Simulation summary

According to r2SCAN meta-GGA, Co1 Ga1 La1 (space group P21/c) has a second-order elastic constant C46 of -6.4 GPa.
At the r2SCAN meta-GGA level, Na2PdC2 (space group P-3m1) shows a second-order elastic constant C11 of 50.2 GPa, a second-order elastic constant C12 of 22.0 GPa, a second-order elastic constant C13 of 17.2 GPa, a second-order elastic constant C33 of 361 GPa, a second-order elastic constant C44 of 9.2 GPa and a second-order elastic constant C14 of -6.4 GPa.